Simulation summary

1. Ti in place of Hf at the 180° domain wall on (010) in polar orthorhombic (Pca21) Hf0.5Zr0.5O2, with the tetragonal pattern kept and the polar layers in register, cations ordered in planes that alternate along c, charge 0, defect at (0, 0, 0) of the non-polar parent's cell, one defect per 53 Å² of wall, wall moving with oxygen staying in its cation tetrahedron: r²SCAN+rVV10 (remark: not checked against measurements) easier-direction activation barrier for a domain-wall step across the defect 0.093 eV, barrier to the wall stepping through the defect in the less favourable direction 0.168 eV, overall activation energy for the domain wall to cross the defect, easier direction 0.353 eV, overall energy barrier for the domain wall to pass the defect, harder direction 0.353 eV, total barrier to moving the same area of domain wall with no defect present 0.141 eV
2. Ge in place of Ga at the 180° domain wall on (21-30) in wurtzite GaN, an IDB* with a kink every 2½ cells, whose step moves those kinks, charge +1, one defect per 87 Å² of wall: r²SCAN on r²SCAN+rVV10 geometries (remark: not checked against measurements; uncorrected for its images' field, which can attract the wall) easier-direction activation barrier for a domain-wall step across the defect 1.340 eV, barrier to the wall stepping through the defect in the less favourable direction 1.341 eV, overall activation energy for the domain wall to cross the defect, easier direction 1.341 eV, overall energy barrier for the domain wall to pass the defect, harder direction 1.403 eV